Calculated properties

1. orthorhombic MgRhIn2 (Cmcm), (001) facet, slab thickness = 8.4 Å: LDA vacuum work function 3.87 eV
2. monoclinic MgCdZn2Se3S (Cm): SOGGA calculated band-gap energy 1.16 eV
3. monoclinic Bi3SbSTe5 (Cm), neutral V_Te center (site 3 of 5), relative to the pure elements, supercell of 30 atoms: MS0 (remark: doubtful: it includes the strain energy of another functional's geometry) E_form 1.66 eV
4. orthorhombic Hf3Rh2PdGaAl2 (Amm2): PBEsol frequency of the lowest Γ-point optical mode (negative values denote imaginary frequencies) 96.22 cm⁻¹
5. monoclinic Sc4SbBi3 (P2/c), (010) facet, slab thickness = 8.3 Å: LDA (remark: doubtful: it includes the strain energy of another functional's geometry) surface energy 1.10 J/m^2
6. CrMoCN (P-3m1), neutral N interstitial, 32-atom cell, from the pure elements: LAK (remark: doubtful: it includes the strain energy of another functional's geometry) E_form 4.15 eV
7. TaCo2Al5 (I4/mmm), (100) surface, 3.9 Å film: HSE06 (remark: doubtful) vacuum work function 4.41 eV
8. rhombohedral ScZr2Rh4Zn (R-3m), (11-20) facet, slab thickness = 9.0 Å: r2SCAN average nearest-neighbour interatomic distance 2.659 angstrom, height difference between the highest and lowest nuclei in the film 7.138 angstrom, minimum interatomic distance 2.576 angstrom
9. YCoSi (P4/nmm), (100) surface, 9.8 Å film: BEEF-vdW vacuum work function 3.57 eV
10. tetragonal TiMoCu (P4/nmm), (100) facet, slab thickness = 7.8 Å: MACE-MPA-0 (machine-learned potential) surface energy 2.42 J/m^2
11. CuInTe2 (I-42d), Mo substituting for In, 1 in 8: r2SCAN+rVV10 net spin magnetic moment per cell 1 μB, highest spin moment of any atom 0.867 μB
12. Cs2ZrO3 (Cmcm), Sc substituting for Zr, 1 in 6: r2SCAN lattice parameter a 11.33 angstrom, unit-cell parameter b 7.724 angstrom, c 5.956 angstrom, average bond length at the dopant site (5 nearest neighbors) 2.071 angstrom, lattice volume change on a per-atom basis -0.230 %
13. orthorhombic Ag2AsSe3 (Imm2), (010) facet, slab thickness = 6.0 Å: r2SCAN surface energy 0.23 J/m^2
14. monoclinic MoGe2O6 (C2/c), (001) facet, slab thickness = 7.9 Å: PBEsol net magnetization 0.07 μB per atom
15. Cs2IrPdO6 (P-3m1), neutral Pd interstitial, 30-atom cell: PBEsol (remark: not the ground state) net spin magnetic moment per cell 5 μB, highest spin moment of any atom 0.718 μB
16. orthorhombic Mg4La2RhAg (Amm2), Ca_La center (13-fold site), substitution level 1/8: r2SCAN+SOC density of electronic states g(E) within roughly 0.4 eV on either side of the Fermi level 0.566 states/eV per atom
17. monoclinic Ca2Pd3Sb2 (C2/m), neutral Sb_Ca center, 28-atom simulation cell: MGGAC density of electronic states g(E) within roughly 0.4 eV on either side of the Fermi level 0.353 states/eV per atom
18. CuIn6Sb2 (P-62m), (10-10) surface, 20.4 Å film: LDA vacuum work function 4.22 eV
19. trigonal La3Bi2Se (P-3m1), (10-10) facet, slab thickness = 7.8 Å: PBEsol average nearest-neighbour interatomic distance 3.040 angstrom, height difference between the highest and lowest nuclei in the film 6.509 angstrom, minimum interatomic distance 2.830 angstrom
20. monoclinic TiPtAg (P2/m): PBEsol+DMFT calculated band-gap energy 0.00 eV
21. tetragonal Ta4NbW (P4/mmm), (110) facet, slab thickness = 6.9 Å: r2SCAN surface energy 2.66 J/m^2
22. tetragonal RbClF (I4/mmm): MS-PBEl (remark: doubtful) direction-averaged hole mass mh (harmonic mean) 4.893 mₑ
23. rhombohedral Zr8C5N3 (R-3m): r2SCAN+SOC density of electronic states g(E) within roughly 0.4 eV on either side of the Fermi level 0.226 states/eV per atom
24. tetragonal tantalum(III) nitride (TaN) (I4_1md), P_N center, substitution level 1/18: optPBE-vdW (remark: doubtful: it includes the strain energy of another functional's geometry) substitutional energy 2.91 eV